Simulation summary

Ta2Ti3Ru7 [P3m1] by PBEsol → DOS near EF (about ±0.4 eV) 1.094 states/eV per atom